Computed values

| Crystal | Space group | System | Method | Remark | Isotropic ²⁹Si hyperfine coupling a [MHz] | Axial ²⁹Si hyperfine coupling b (A∥ = a + 2b) [MHz] |
|---|---|---|---|---|---|---|
| 4H-SiC | P63mc | As on Si's site next to B on C's site, 4H polytype, charge +1, spin 1/2, on the quasi-cubic site of C and the quasi-cubic site of Si, about C1 symmetry, nucleus: Si with 3 C at 1.87 to 1.90 Å and 1 B at 2.00 Å, 2.0 Å from the atom with the most spin | DD-PBE0 on HSE06 geometries | probably depends on the cell's size; the isotropic part lacks core polarization | -1.60 | -13.9 |
| Si | - | Au–Te defect pair (AuSi–TeSi), charge 0, spin 1/2, about Cs symmetry, nucleus: Si with 4 Si at 2.36 to 2.37 Å, 5.9 Å from the atom with the most spin, mean of 2 alike | HSE06 | the isotropic part lacks core polarization | -29.7 | -4.39 |